Formula & Case & Theory & Remark & Result \\
\hline
SiO$_2$/Si(001) structure after nitridation & Si atom (bonded to 1 O at 1.67 Å, 1 N at 1.71 Å and 2 Si at 2.34 Å; bonded to the added N; 1.2 Å into the Si from the interface) at a regular Si-Si bond with added NH (charge 0; 0.8 Å into the Si from the interface) in a stack & r²SCAN ΔSCF on HSE06 geometries & atoms' shifts narrowly missed their lab check; one small model of the interface; the frozen core made Si's shifts 12% too large in test molecules & ΔE$_B$(Si 2p) referenced to the mean E$_B$ inside the Si without the defect 1.45 eV \\
SiO2 on the polar faces of 4H-SiC & Si atom (bonded to 3 O at 1.61 to 1.65 Å and 1 Si at 2.41 Å; 1.3 Å from the defect's centre; 3.6 Å into the amorphous SiO2 from the interface at the Si face (0001) of 4H-SiC) at an O vacancy (charge 0; 2.7 Å into the amorphous SiO2 from the interface at the Si face (0001) of 4H-SiC) in a stack & PBEsol ΔSCF on HSE06 geometries & atoms' shifts narrowly missed their lab check; one small model of the interface; the frozen core made Si's shifts 12% too large in test molecules & Si 2p binding energy shift with respect to the same atom without the defect -0.57 eV; initial-state term of ΔE$_B$(Si 2p) relative to the same atom in the defect-free model -0.11 eV; Si 2p chemical shift due to final-state effects, relative to the same atom in the defect-free system -0.46 eV \\